{"formula": "orthorhombic Cs4SrMnSe4", "sg": "I222, orthorhombic", "xc": "DFT-PBE", "magnetization M [μ_B/atom]": 0.00}
{"formula": "tetragonal Tl2MnSe4", "sg": "I-4c2, tetragonal", "xc": "DFT (r2SCAN)", "crystallographic density D_x [g cm⁻³]": 5.36, "energy relative to competing phases [meV atom⁻¹]": 123, "cohesive energy E_c [eV/atom]": 2.88}
{"formula": "Bi2ONI", "sg": "Cccm", "xc": "r2SCAN+D4", "magnetization M [μ_B/atom]": 0.00}
{"formula": "Cs3Sn2I3Cl4", "sg": "I4/mmm", "xc": "hybrid DFT (HSE06)", "magnetization M [μ_B/atom]": 0.00}
{"formula": "hexagonal cesium magnesium bromide", "sg": "P6_3/mmc, hexagonal", "xc": "HSEsol", "cell volume per atom [Å³/atom]": 32.3}
{"formula": "orthorhombic Sr3PtN2", "sg": "Pnma, orthorhombic", "xc": "DFT (r2SCAN)", "cell volume per atom [Å³/atom]": 22.9}
{"formula": "tetragonal Ag3CuF6", "sg": "I4/m, tetragonal", "xc": "r2SCANh", "electronic band gap (r2SCANh hybrid meta-GGA) [eV]": 0.80, "minimum direct gap minus fundamental gap from r2SCANh [eV]": 0.10}
{"formula": "tetragonal KNaSmNbO5", "sg": "P4/nmm, tetragonal", "xc": "hybrid DFT (HSE06)", "crystallographic density D_x [g cm⁻³]": 4.79, "energy relative to competing phases [meV atom⁻¹]": -17}
{"formula": "triclinic boron oxide", "sg": "P1, triclinic", "expt.": "B2O3 (amorphous, vitreous): density = 1.81 g/cm³; B2O3 (phase not stated): cohesive energy = 3145.7 kJ/mol (298 K, enthalpy of atomisation at 298.15 K)", "xc": "DFT (r2SCAN)", "crystallographic density D_x [g cm⁻³]": 3.13, "energy relative to competing phases [meV atom⁻¹]": 21, "cohesive energy E_c [eV/atom]": 6.70}
{"formula": "MnSiO2(OH)2", "sg": "P42cm", "xc": "DFT-PBE", "ΔE_f [eV/atom]": -1.70}
{"formula": "hexagonal DyBS3", "sg": "P6_3/m, hexagonal", "xc": "DFT (r2SCAN)", "remark": "4f moments left out", "magnetization M [μ_B/atom]": 0.00}
{"formula": "Ba2SeI2", "sg": "R-3m", "xc": "r2SCAN+rVV10", "exfoliation energy [meV/Å^2]": 9.6}
{"formula": "LiTl9Mn3F24", "sg": "P4/mmm", "xc": "r2SCAN+U", "remark": "the magnetic order is undecided", "maximum local magnetic moment [Bohr magnetons]": 2.49, "volume magnetization μ_0M [T]": 0.06, "energy by which FM order is favored over the best competing order [meV per magnetic atom]": 0.0}
{"formula": "rhombohedral erbium chloride", "sg": "R32, rhombohedral", "expt.": "ErCl3 (C2/m): formation enthalpy = -229.1 kcal/mol, or -2.484 eV/atom (298 K)", "xc": "vdW-DF3-opt2", "ΔE_f [eV/atom]": -2.45}
{"formula": "monoclinic Li2AgLuCl6", "sg": "C2, monoclinic", "xc": "DFT (r2SCAN)", "crystallographic density D_x [g cm⁻³]": 3.70, "cohesive energy E_c [eV/atom]": 3.79}
{"formula": "hexagonal WMo2Se6", "sg": "P-62m, hexagonal", "xc": "an optimally tuned hybrid (PBE-based, with a spin-orbit correction)", "theoretical band gap indirectness (E_dir − E_g) from the optimally tuned hybrid [eV]": 0.00}
{"formula": "trigonal YTh2HO5", "sg": "P3m1, trigonal", "xc": "DFT (r2SCAN)", "modulus of rigidity [GPa]": 86, "elastic modulus [GPa]": 221}
{"formula": "rhombohedral Mn2TiTcO6", "sg": "R3, rhombohedral", "case": "transition: Curie", "xc": "r2SCAN+U fit to orders, mean field", "T_C^MFA (total-energy mapping) [K]": 525}
{"formula": "6H-CaAlSi", "xc": "DFT (r2SCAN)", "magnetization M [μ_B/atom]": 0.00}
{"formula": "CeMn3Ru4O12", "sg": "Im-3", "xc": "r2SCAN+U", "maximum local magnetic moment [Bohr magnetons]": 3.65, "volume magnetization μ_0M [T]": 0.49, "magnitude of the spin polarization at the Fermi level [%]": 100, "energy by which FM order is favored over the best competing order [meV per magnetic atom]": 8}
{"formula": "orthorhombic FePdP", "sg": "Pnma, orthorhombic", "xc": "DFT (r2SCAN)", "magnetization M [μ_B/atom]": 0.00}
{"formula": "tetragonal LaIn7", "sg": "P4/mmm, tetragonal", "xc": "DFT (r2SCAN)", "ΔE_f [eV/atom]": -0.25}
{"formula": "triclinic BiMnVO5", "sg": "P-1, triclinic", "xc": "r2SCAN+U+rVV10", "magnetization M [μ_B/atom]": 0.00}
{"formula": "tetragonal TlV2O5", "sg": "P4/n, tetragonal", "xc": "DFT (r2SCAN)", "magnetization M [μ_B/atom]": 0.00}